Calculated properties

Q: What does PBEsol on HSE06 geometries give for vanadium on the silicon site adjacent to a silicon-on-carbon antisite defect in 4H-silicon carbide (P63mc, hexagonal) (4H polytype, charge 0, spin 1/2, on the quasi-cubic site of C and the quasi-cubic site of Si, about C1 symmetry, nucleus: C with 3 Si at 1.86 to 1.90 Å and 1 V at 1.90 Å, 1.9 Å from the atom with the most spin)?
A: The ¹³C Fermi contact term a is -11.6 MHz, the axial component b of the carbon-13 hyperfine tensor (A∥ = a + 2b) is -1.02 MHz and the net unpaired spin inside the atomic Voronoi polyhedron is -0.018 electrons.

Q: What does r2SCAN on HSE06 geometries give for a substitutional mercury atom (Hg_C) in diamond (carbon) (charge -1, spin 1/2, about C3v symmetry, nucleus: C with 4 C at 1.52 to 1.55 Å, 2.28 Å from the atom with the most spin, mean of 3 alike) (remark: in a test radical the isotropic part was over 25% off the all-electron value)?
A: The ¹³C Fermi contact term a is 35.8 MHz and the axial component b of the carbon-13 hyperfine tensor (A∥ = a + 2b) is 4.08 MHz.